According to DFT (r2SCAN), CoFeSi (space group No. 194) (remark: doubtful) has a formation energy of -0.3 eV atom⁻¹.